The (001) surface of SrNiGe in Pnma (ending in Sr over Ge) was studied in r2SCAN, where its work function φ equals 2.59 eV.
Within r²SCAN on a learned potential's paths, vacancy-mediated Cu self-diffusion in epsilon-Cu₃Sn in Cmcm (path: the easiest that leads in all three directions) is found to have a migration energy for three-dimensional diffusion of 1.16 eV.